Simulation summary

Q: What does PBEsol give for Rh3NiB2 [C2/m]?
A: The heat of formation is -0.28 eV atom⁻¹.